Computed values

At the r²SCAN+rVV10 level, the band of the Hf-N stretch of N bonded to two C and Hf (mixed with the skeletal bend at N bonded to two C and Hf; the lower in wavenumber of 2 such; 2 modes per cell) at the reacting site before the step O-H* + O-Hf(NEtMe)3* → (O)2Hf(NEtMe)2* + HNEtMe (earlier: Hf(NEtMe)4 binds at O-H and loses NEtMe as HNEtMe) on amorphous SiO$_{2}$ slab bearing 4.1 OH per square nanometer of surface (supercell cross-section 1.5 nm²) (remark: one small patch, and a learned potential made the glass) shows a mean length of the bonds involved in the stretch of 2.045 angstrom, a Cartesian interatomic force constant along the bond of 17.2 eV/Å² and a share of the assigned vibration in the band of 36 %.

According to r²SCAN+rVV10, the band of the Si-Cl stretch of Cl bonded to Si (mixed with the motion of the slab's own bonds; the higher in wavenumber of 2 such; one mode per cell) on (2×1)-reconstructed Si(100) surface with each dimer atom capped by a single Cl (supercell cross-section 1.2 nm²) has a mean length of the bonds involved in the stretch of 2.057 angstrom, a Cartesian interatomic force constant along the bond of 14.9 eV/Å² and a share of the assigned vibration in the band of 74 %.